DFT results

## surface-hydroxylated m-HfO₂(1̄11) (2.3 OH_t and 2.3 OH_br per nm²), Cl atom (in Cl5Si2; bonded to Si, and to Hf of the surface; one of 2 alike) of reacted Si2Cl6 (split into Cl5Si2 (on Hf and O) and Cl (on Hf)), θ = 0.76 nm⁻²
r²SCAN on r²SCAN+rVV10 geometries results
remark: other products may be lower
Bader charge of Cl (ground state): -0.72 e
Bader charge of Cl (with the core hole, counting its charge): -0.01 e
adsorbate's gain of Bader electrons with the core hole (which overstates the charge transfer): 0.18
range of the initial-state Cl 2p3/2 shifts over the like atoms (highest less lowest): 0.08 eV

## clean Ir(111), Cl atom (in Cl3OW; bonded to W, and to Ir of the surface; Cl-W 2.48 Å, Cl-surface Ir 2.43 Å) of reacted WOCl4 (split into Cl3OW (on Ir) and Cl (on Ir)), θ = 0.98 nm⁻²
r²SCAN on r²SCAN+rVV10 geometries results
remark: other products may be lower
Bader charge of Cl (ground state): -0.46 e
Bader charge of Cl (with the core hole, counting its charge): 0.01 e
adsorbate's gain of Bader electrons with the core hole (which overstates the charge transfer): 0.69

## clean Ru(0001), Cl atom (in Cl3Hf; bonded to Hf, and to Ru of the surface; one of 2 alike) of the adsorbed product of the step HfCl4 → HfCl3* + Cl*, θ = 0.99 nm⁻²
r²SCAN on r²SCAN+rVV10 geometries results
remark: the product may have lower forms
Bader charge of Cl (ground state): -0.59 e
Bader charge of Cl (with the core hole, counting its charge): -0.04 e
adsorbate's gain of Bader electrons with the core hole (which overstates the charge transfer): 0.62